Si, Ga_Si–Sn_Si complex, charge 0, spin 1/2, about C3v symmetry, nucleus: Si with 3 Si at 2.34 to 2.36 Å and 1 Ga at 2.36 Å, 3.94 Å from the atom with the most spin, mean of 3 alike by DD-PBE0 on HSE06 geometries (remark: probably depends on the cell's size; the isotropic part lacks core polarization) => isotropic part of the ²⁹Si hyperfine tensor 0.80 MHz, anisotropic ²⁹Si hyperfine constant b (A∥ = a + 2b) -3.01 MHz
Si₂N₂O in Cmc2₁, #36, V_Si center, charge -3, spin 1/2, about C1 symmetry, nucleus: Si with 1 O at 1.63 Å and 3 N at 1.65 to 1.74 Å, 1.65 Å from the atom with the most spin by DFT-HSE06 (remark: the isotropic part lacks core polarization) => isotropic part of the ²⁹Si hyperfine tensor 30.6 MHz, anisotropic ²⁹Si hyperfine constant b (A∥ = a + 2b) -1.70 MHz
alpha-quartz SiO₂, C_Si–Cuᵢ complex, charge +2, spin 1/2, about C1 symmetry, nucleus: Si with 4 O at 1.59 to 1.68 Å and 1 Cu at 2.61 Å, 2.61 Å from the atom with the most spin by DD-PBE0 on HSE06 geometries (remark: the isotropic part lacks core polarization) => isotropic part of the ²⁹Si hyperfine tensor 5.96 MHz, anisotropic ²⁹Si hyperfine constant b (A∥ = a + 2b) -0.72 MHz
beta-Si₃N₄, C_N–Oᵢ complex, charge 0, spin 1/2, on the N site with 3 Si at a mean 1.74 Å, about Cs symmetry, nucleus: Si with 3 N at 1.71 to 1.74 Å and 1 C at 1.85 Å, 2.4 Å from the atom with the most spin by r²SCAN on HSE06 geometries (remark: the isotropic part lacks core polarization) => isotropic part of the ²⁹Si hyperfine tensor 7.85 MHz, anisotropic ²⁹Si hyperfine constant b (A∥ = a + 2b) 0.79 MHz
4H-SiC in P63mc, vacancy of Si next to interstitial H, 4H polytype, charge -2, spin 1/2, on the quasi-cubic site of Si, about C1 symmetry, nucleus: Si with 4 C at 1.84 to 1.90 Å, 1.84 Å from the atom with the most spin by PBEsol on HSE06 geometries (remark: the isotropic part lacks core polarization) => isotropic part of the ²⁹Si hyperfine tensor 20.5 MHz, anisotropic ²⁹Si hyperfine constant b (A∥ = a + 2b) 0.78 MHz